r2SCAN+U gives Ca$_{2}$BiMnO$_{6}$ (P2$_{1}$/m) a C46 of 1.1 GPa.
r2SCAN meta-GGA gives Mg$_{3}$(AsO$_{4}$)$_{2}$ (P2$_{1}$/c) a C44 of 41.9 GPa, a C55 of 33.2 GPa, a C66 of 36.4 GPa, a C15 of 0.3 GPa, a C25 of -1.4 GPa and a C35 of -11.7 GPa.
r2SCAN meta-GGA gives Y2MgAg (P4/mmm) a C11 of 80.8 GPa, a C12 of 48.9 GPa, a C13 of 40.4 GPa, a C33 of 61.8 GPa, a C44 of 34.4 GPa and a C66 of 38.1 GPa.
r2SCAN meta-GGA gives Au$_{6}$GaSn (R$\bar{3}$) a C15 of -2.1 GPa.
r2SCAN+rVV10 predicts that BiAlBr$_{6}$ (P$\bar{1}$) has a C11 of 19.5 GPa, a C12 of 7.9 GPa, a C13 of 8.5 GPa, a C22 of 23.2 GPa, a C23 of 7.5 GPa and a C33 of 29.6 GPa.
r2SCAN meta-GGA predicts that SrRh$_{3}$Si$_{2}$ (P6/mmm) has a C11 of 258 GPa, a C12 of 70.1 GPa, a C13 of 123 GPa, a C33 of 299 GPa and a C44 of 90.8 GPa.
r2SCAN+rVV10 predicts that C$_{22}$H$_{20}$F$_{4}$I$_{2}$N$_{4}$O$_{2}$ (P$\bar{1}$) has a C45 of 3.6 GPa, a C46 of -5.1 GPa and a C56 of -5.0 GPa.
r2SCAN+rVV10 predicts that C$_{8}$H$_{24}$FeGe$_{4}$N$_{2}$S$_{10}$ (I$\bar{4}$) has a C16 of -0.5 GPa.
r2SCAN+rVV10 predicts that In$_{3}$SnSe$_{6}$ (P2$_{1}$/m) (remark: elastically unstable) has a C46 of -5.6 GPa.
r2SCAN+rVV10 predicts that Tl$_{3}$I$_{2}$Br (Immm) has a C11 of 29.8 GPa, a C12 of 4.8 GPa, a C13 of 25.2 GPa, a C22 of 48.0 GPa, a C23 of 4.1 GPa and a C33 of 28.7 GPa.
r2SCAN meta-GGA gives Ca$_{2}$RuGa$_{2}$ (Immm) a C44 of 31.3 GPa, a C55 of 7.5 GPa and a C66 of 73.3 GPa.
r2SCAN+U gives SrCo$_{2}$O$_{4}$ (Pmmn) a C11 of 304 GPa, a C12 of 69.3 GPa, a C13 of 103 GPa, a C22 of 295 GPa, a C23 of 76.2 GPa and a C33 of 312 GPa.
r2SCAN meta-GGA gives Sr2PdGaN (P21/m) a C11 of 74.7 GPa, a C12 of 44.9 GPa, a C13 of 38.3 GPa, a C22 of 70.3 GPa, a C23 of 30.8 GPa and a C33 of 66.6 GPa.
r2SCAN meta-GGA gives MoRh$_{2}$Pd (Pmmn) a C44 of 100 GPa, a C55 of 94.5 GPa and a C66 of 83.0 GPa.
r2SCAN meta-GGA predicts that Y$_{5}$Ru$_{4}$Ag (P4/mmm) has a C11 of 194 GPa, a C12 of 56.3 GPa, a C13 of 67.8 GPa, a C33 of 151 GPa, a C44 of 37.2 GPa and a C66 of 36.6 GPa.
r2SCAN meta-GGA gives Cu$_{2}$GaAlSe$_{4}$ (I$\bar{4}$) a C16 of -0.2 GPa.
r2SCAN meta-GGA gives Sr$_{3}$SeO$_{6}$ (P2$_{1}$/c) a C44 of 49.5 GPa, a C55 of 44.5 GPa, a C66 of 75.9 GPa, a C15 of -3.2 GPa, a C25 of 12.4 GPa and a C35 of -15.4 GPa.
r2SCAN meta-GGA gives Sc$_{4}$Pd$_{3}$Ag (P4/mmm) a C11 of 160 GPa, a C12 of 94.2 GPa, a C13 of 82.3 GPa, a C33 of 168 GPa, a C44 of 41.5 GPa and a C66 of 42.6 GPa.
r2SCAN meta-GGA gives YAu$_{8}$Al$_{2}$ (C2/m) a C46 of 20.5 GPa.
r2SCAN meta-GGA predicts that Na$_{2}$Mg$_{5}$(PO$_{4}$)$_{4}$ (P$\bar{1}$) has a C44 of 57.4 GPa, a C55 of 64.9 GPa, a C66 of 46.8 GPa, a C14 of 14.6 GPa, a C15 of -17.5 GPa and a C16 of -3.0 GPa.
r2SCAN+rVV10 gives KC$_{6}$O$_{3}$NH$_{2}$Cl$_{2}$ (P$\bar{1}$) a C44 of 5.2 GPa, a C55 of 8.5 GPa, a C66 of 9.9 GPa, a C14 of -1.6 GPa, a C15 of 0.2 GPa and a C16 of 4.3 GPa.
r2SCAN meta-GGA predicts that Nb7B6C3 (Cmmm) has a C44 of 203 GPa, a C55 of 272 GPa and a C66 of 191 GPa.
r2SCAN meta-GGA gives SrZn3Al4 (P4/mmm) a C11 of 124 GPa, a C12 of 27.4 GPa, a C13 of 45.0 GPa, a C33 of 125 GPa, a C44 of 53.5 GPa and a C66 of 38.1 GPa.
r2SCAN meta-GGA gives Sr$_{8}$PtSi$_{2}$O$_{14}$ (C2) a C11 of 175 GPa, a C12 of 65.3 GPa, a C13 of 64.6 GPa, a C22 of 144 GPa, a C23 of 56.6 GPa and a C33 of 140 GPa.